Calculated properties

Crystal & Space group & Case & Functional & Remark & Result \\
\hline
reaction MoH(EtCp)2* → Mo(EtCp)2* + H* on Mo(110) & - & - & harmonic transition-state theory on rev-vdW-DF2 & this method missed its lab check on barriers & log10 k_fwd (s⁻¹) at 200 °C 12.3; log10 k_fwd (s⁻¹) at 300 °C 12.5; log10 k_fwd (s⁻¹) at 400 °C 12.7; 300 °C reverse rate constant per site at unit coverages, log10(k/s⁻¹) 10.2 \\
isolated slab with 6 metal-atom layers built from bulk ferroelectric Pca21 Hf0.5Zr0.5O2 in the (001) orientation & - & polar axis c, Hf and Zr in alternate planes, 1×2 cell, with 2 × (OH⁻ added on the positive face and H⁺ added on the negative face), doped with 2 N for O and 1 O vacancy per 53 Å² cell, dopants in the outermost cation layer at the polarization's negative face & r²SCAN+rVV10 & not checked against measurements; includes a lasting rearrangement of the host; sensitive to the arrangement of H & doping-induced change in the vacuum level difference (positive polar surface minus negative polar surface) -1.06 eV \\
gaseous BBrI2 & - & name: bromodiiodoborane & CCSD(T)//ωB97X-D3(BJ) & not checked against measurements & adiabatic IE with rearrangement upon ionization 9.35 eV; electron affinity (vertical) 0.75 eV; EA_ad 1.21 eV; VDE (anion) 1.95 eV \\
Cu(100), with half a layer of Cl in fourfold hollows (c(2×2)) & - & surface Cl atom (bonded to 4 Cu; level with the surface's top heavy atom; one of 8 alike) & r²SCAN on r²SCAN+rVV10 geometries & - & Bader charge on Cl in the ground state -0.53 e; Bader charge of Cl with the core hole (hole charge included) -0.02 e \\
fcc Ir Σ5 (210)[001] symmetric tilt grain boundary with S segregant & - & taking the place of iridium atoms, 3.03 solute atoms per square nanometre & PBEsol + SOC + Landauer transport & the same calculation in r2SCAN missed its lab check on pure metals' clean boundaries; the solute changed the boundary's structure; may not be converged & ΔRA relative to the clean boundary 0.313 fΩ m²; RA 0.809 fΩ m²; average electron reflection coefficient 61.3 %; area-normalised Landauer conductance, G/A 0.7576 ×10¹⁵ S/m² \\
Al & Fm-3m, no. 225 & Be on Al's site at the intrinsic stacking fault on (111) & r²SCAN (VASP) & - & ΔV_rel at a site remote from the fault plane -6.2 Å^3 \\
Σ3 (110) twist grain boundary in bcc Fe & - & - & RPBE & not checked against measurements & work of separation 3.98 J/m² \\
cubic BAs & - & N interstitial (N(i)), defect charge +1, concentration 1e20 cm⁻³, carrier-phonon scattering not included & r²SCAN + T-matrix and Boltzmann transport & this method missed its lab check on dopants that give free carriers; rough, as an atom is too loosely held to be harmonic & defect contribution to the mean phonon scattering rate at 1.5 THz 0.73 ns⁻¹; defect contribution to the mean phonon scattering rate at 2 THz 3.1 ns⁻¹; defect contribution to the mean phonon scattering rate at 3 THz 110 ns⁻¹; defect contribution to the mean phonon scattering rate at 4 THz 98 ns⁻¹; defect contribution to the mean phonon scattering rate at 6 THz 52 ns⁻¹; defect contribution to the mean phonon scattering rate at 8 THz 49 ns⁻¹ \\
the aqueous cleavage of the Si-N bond of Si(OH)-NH at a corner of the cage Si4(NH)6, whose other corners bear H (a cluster model of silicon nitride) by HF & - & 3 further explicit waters, etchant at 1 mol/L, associative path & ωB97M-V/C-PCM//B3LYP-D4 & this method missed its lab check; the change with temperature is unreliable; ωB97M-V's Si-N barriers are far below those from measured etch rates & decadic logarithm of the Eyring–Polanyi rate per bond in s⁻¹ at 80 °C with etchant at 1 mol dm⁻³ 8.0 \\
Al2O3 glass & - & reaction Al-O + H2S → Al-SH + H-O of one molecule with one Al-O bond, scission of a representative 1.82 Å bond, with 5 O around the attacked aluminum and 3 Al around the leaving oxygen, whose other bonds lie 118° and 132° from it & PBE0-D3(BJ) on r²SCAN+rVV10 geometries & a learned potential made the glass; the attacked bond doesn't fully break & calculated gamma-point energy gap of the simulation cell at the TS geometry 5.94 eV; calculated Γ-point band gap of the product supercell 5.32 eV \\
second intermediate in the aqueous cleavage of the Ge-O bond of Ge(OH)3-OSiH3 (a cluster model of SiGe's oxide) by water & - & 3 further explicit waters, in pure water, associative path; at this point: adduct & B3LYP-D4/C-PCM & - & interatomic distance r(Ge-O) for the bond to the departing group 1.881 angstrom \\
aluminum replacing ruthenium at an asymmetric Σ27 (1 -4 1)/(-11 -4 5) grain boundary with 35.4° misorientation in CsCl-structured RuAl & - & 3.53 antisites per square nanometer, most stable of the structures examined & PBEsol + Landauer transport & the same calculation in r2SCAN missed its lab check on pure metals' clean boundaries; includes any change in the boundary's own structure & ΔRA relative to the clean boundary 0.118 fΩ m² \\
a-Si3N4 with an areal density of 4.3 per nm² for NH2 and 4.3 per nm² for NH & - & HfCl4 adsorbed on a full inhibitor layer of trichloro(propyl)silane (bound by Si(nPr)Cl3 + H* → SiC3H7Cl2* + HCl; 2.6 per nm²), less one molecule per cell,, 1.16 nm² supercell & HSE06-D3(BJ)//r²SCAN+rVV10 & not checked against measurements; one patch of a glass that a learned potential made; the slab has a lower form & energy of molecular adsorption, with negative values meaning bound -0.66 eV \\
freestanding ZrO2 thin film with (111) surfaces and 3 cation layers derived from the cubic P-43m structure & - & clean slab with symmetry constraints & r²SCAN+rVV10 & not checked against measurements; keeps its phase only while its symmetry is held; the k-mesh can miss a band edge & ionization potential (IP) at the face with the higher vacuum level 7.06 eV; ionization energy (IE) on the side with the lower vacuum energy 7.01 eV; electron affinity of the surface with the higher vacuum level 2.86 eV; electron affinity χ at the face with the lower vacuum level 2.81 eV; calculated energy gap (counting any surface states) 4.20 eV \\
the gas-phase ion-pair formation e⁻ + GaMe2(dmae) → GaMe2⁻ + dmae⁺ (rearranged) + e⁻ & - & dmae: 2-dimethylaminoethoxo & ωB97M-V//ωB97X-D3(BJ) & not checked against measurements & thermodynamic energy threshold E_thr at 0 K 8.58 eV \\
model SiOCH: methylated a-SiO2, 2.8 Si-CH3 nm⁻², 1.4 OH nm⁻² & - & 1-octanethiol adsorbed, 2.90 nm² slab cell, gas phase at 10 Pa & transition-state theory on r²SCAN+rVV10 & not checked against measurements; one patch of a glass that a learned potential made; the slab may have a lower form & base-10 logarithm of the equilibrium fractional coverage of the intact adsorbate at 250 °C, without reactions -7.0 \\
INT2 for Si–O bond cleavage in Si(OH)F2-OSiH3 (SiO2 cluster model) by aqueous HF2⁻ & - & 4 further explicit waters, etchant at 1 mol/L, associative path; at this point: adduct & ωB97M-V/SMD//B3LYP-D4 & - & Wiberg bond order (WBO) of the silicon–oxygen bond to the leaving group 0.49; partial charge on the central Si from IAO population analysis 1.95 e; net atomic charge of the leaving O from IAO population analysis -0.98 e \\
clean W(110) surface & - & surface W atom (bonded to 10 W, and to Ru of the adsorbate; 0.1 Å above the adsorbate-free surface's top heavy atom) beside intact adsorbed RuCp2, adsorption density 0.88 nm⁻² & r²SCAN+rVV10 & partly dissociated, with a bond stretched by over 18% & lower end of the W–W bond-length range 2.70 angstrom; maximum W–W bond length 3.33 angstrom; bond length between surface W and adsorbate Ru 2.79 angstrom \\
niobium-doped R3m InGaZnO4 with a dopant concentration of 1.4×10²¹ cm⁻³ (11.1% of the zinc sites) & - & host crystal with unmixed Ga and Zn layers at its undoped r2SCAN lattice constants, regularly spaced neutral dopants, without spin-orbit effects & TASK on r²SCAN geometries & not checked against measurements; the Fermi level is uncertain & E_F − E_C 1.240 eV \\
amorphous In-Ga-Zn-O (In:Ga:Zn = 5:1:6) & - & O atom (bonded to 3 In; to 2 In and 1 Zn without the defect; 2.71 Å from the defect) at interstitial H (charge -1; as H on metal; nearest metals Zn at 1.6 Å, In at 2.0 Å, Zn at 3.0 Å, Ga at 3.1 Å and Zn at 3.2 Å) & r2SCAN & not checked against measurements; a learned potential made the glass; usually not the lowest form at this charge; without the cell's charged background, about 0.2 eV higher per unit of positive charge; with the core hole its sign may differ & initial-state O 1s core-level shift (CLS) from the mean O binding energy in the defect-free film -0.72 eV; O 1s binding energy shift without final-state effects, relative to the same atom in the absence of the defect -0.56 eV \\
bare Ru(0001) & - & reaction Ru(EtCp)2 → C14H17Ru* + H* (by C-H scission; Ru(EtCp)2 = bis(ethylcyclopentadienyl)ruthenium) at a full inhibitor layer of thiophene (bound by thiophene → C4H4S*; 2.5 per nm²), 1.57 nm² cell, gas at 10 Pa & transition-state theory on rev-vdW-DF2//r²SCAN+rVV10 & not checked against measurements; with estimated vibrations & Arrhenius activation energy referenced to the adsorbed state at 250 °C 0.72 eV; common logarithm of the forward reaction rate coefficient (per second, from the adsorbed state) at 250 °C 5.9; log10(k_−1/s⁻¹) for the reverse step at 250 °C 12.8; log10 γ (γ = reaction probability per collision) at 250 °C -5.2 \\
the gas-phase ion-pair formation e⁻ + SnHF2 → SnHF⁺ + F⁻ + e⁻ & - & - & PBE0-D3(BJ)//ωB97X-D3(BJ) & not checked against measurements & thermodynamic energy threshold E_thr at 0 K 9.53 eV \\
Y_Mo defect in a free-standing 2H-MoSe2 monolayer & - & - & HSE06 & the spin is unsure; may be a broken-symmetry spin state; such sites, shapes and spins missed their lab check & N_↑ − N_↓ (q = -1) 0.0 μ_B \\
InGaZnO4 in the amorphous phase & - & O atom (neighbours Ga at 1.96 Å (which has 4 O), Ga at 2.00 Å (4 O), Ga at 2.02 Å (5 O), In at 2.17 Å (5 O); 2.41 Å from the defect) at an O vacancy (charge +2; the missing O was bonded to 1 In, 2 Ga and 1 Zn; nearest metals In at 2.3 Å, Zn at 2.3 Å, Ga at 2.4 Å, Ga at 2.7 Å and Ga at 2.9 Å) & r²SCAN with a full core hole & such values missed their lab check; a learned potential made the glass; includes a lasting rearrangement of the glass & O K-edge XANES onset shift (same atom, with defect minus without) -0.12 eV; O K-edge NEXAFS centroid shift referenced to the same atom without the defect -0.38 eV \\